Simulation summary

[HSE06-D3(BJ)//r2SCAN+rVV10 with a ωB97M-V cluster correction] single-silanol-terminated (101) surface of α-cristobalite SiO2 with a hydroxyl density of 4.9 nm⁻², etch step (*O)3SiF + HF(g) → (*O)2SiF2 + *OH (HF breaking the Si-O back bond; biaxially strained by +4%), in-plane cell area of 1.76 nm² (remark: r2SCAN+rVV10 missed its lab check on barriers; a higher saddle may lie on the way): activation barrier relative to the adsorbed reactants = 1.68 eV, energy of the transition state with respect to the infinitely separated reactants = 0.94 eV, reverse activation energy = 1.21 eV